Formula  System  Theory  Remark  Average length of the stretching bonds [Å]
α-cristobalite SiO2(101) with 4.9 single silanols per nm²  band of the antisymmetric Mo-Cl stretch of Cl bonded to Mo (the lower in wavenumber of 2 such; one mode per cell) at the reacting site before the step O-MoCl4* + AlMe3 → O-MoMeCl3* + AlMe2Cl (earlier: MoCl5 binds at O-H and loses Cl as HCl), 1.6 nm² cell  DFT-PBEsol  -  2.277
amorphous InGaZnO4 with 6.9 OH per nm²  band of the O-H stretch of OH bonded to Ga and In (2 modes per cell) at the reacting site before the step O-H* + AlMe3 → O-AlMe2* + CH4, 1.2 nm² cell  rev-vdW-DF2  one small patch, and a learned potential made the glass  0.974